Calculated properties

crystal, symmetry, system, theory, ionisation energy [eV]
rhombohedral In2ZrI6, R-3, "two-dimensional crystal, 3 monolayers", LDA, 5.62
CsMnInCl6, P312, "(11-20) surface, 9.8 Å film", vdW-DF2, 6.17
Cu2TeSe3, Cc, "(010) surface, 11.4 Å film", HSE12, 5.41
rhombohedral GaAl2B2As5 (11-20), R3m, 3.8 Å thick film, rMS-RPBEl, 5.40